Computed values

Compound  Symmetry  System  measured  Functional  Remark  Result
HfSiO₄  I-4m2  (100) surface, 5.6 Å film  -  HSE06@PBE  -  calculated minimum vertical band gap 5.272 eV
MnCo₂  P-3m1  -  -  LDA  doubtful: it includes the strain energy of another functional's geometry  formation energy from the elements 0.00 eV/atom
ordered Sn₀.₁₂₅Si₀.₈₇₅  P3m1  neutral Sn monovacancy, 32-atom cell, Sn-rich  -  SevenNet-0 (machine-learned potential)  -  E_form 1.29 eV
Pt  Fm-3m  -  -  PBEsol  -  DOS near EF (about ±0.4 eV) 1.508 states/eV per atom
TiVGe4  F222  (110) surface, 8.5 Å film  -  PBEsol  -  work function 4.09 eV
Mg2SnGe5O8  Pm  -  -  PBE  doubtful: it includes the strain energy of another functional's geometry  formation energy from the elements -1.42 eV/atom
corundum-type In₂O₃  -  (0001) surface, 4.8 Å film  In2O3 (Ia-3): ionisation energy 8.15 eV  HSE06@PBE  -  ionization potential (IP) 6.78 eV
WN  P6₃/mmc  (10-10) surface, 4.9 Å film  -  PBE  -  DOS near EF (about ±0.2 eV) 0.423 states/eV per atom
MnP  Pnma  (001) surface, 8.7 Å film  -  PBEsol  doubtful  ⟨dNN⟩ 2.229 Å; film thickness (nucleus to nucleus) 7.924 Å; minimum distance between any two atoms 2.218 Å
YNbO₄  P2₁  (100) surface, 15.3 Å film  -  HSE06+D3(BJ)-ATM  -  ionization potential (IP) 7.86 eV
MgLu  P-6m2  -  -  PET-MAD-S 1.6 (machine-learned potential)  -  formation energy from the elements 0.06 eV/atom
NaOH  Pbcm  neutral Li interstitial, 24-atom cell, from the pure elements  -  r2SCAN  doubtful: the cell isn't fully relaxed  E_form 1.69 eV
InAs  Pa-3  (001) surface, 3.8 Å film  InAs (F-43m): surface energy 0.43 J/m² (single crystal, (110) face, indentation)  PBEsol  doubtful: it includes the strain energy of another functional's geometry  γ_surf 0.34 J m⁻²
GaAlPSb  -  (11-20)-oriented slab, about 8 Å thick (on the ordered crystal's own axes)  -  PBE  -  ionization potential (IP) 5.06 eV
Sn₂GeSeTe₂  P3m1  neutral Sn-on-Se antisite defect, 24-atom cell, from the pure elements  -  r2SCAN  doubtful  E_form 1.65 eV
NbWMoC3  Amm2  -  -  PET-OMat-S (machine-learned potential)  without LO-TO splitting  highest optical phonon frequency at Γ 623 cm^-1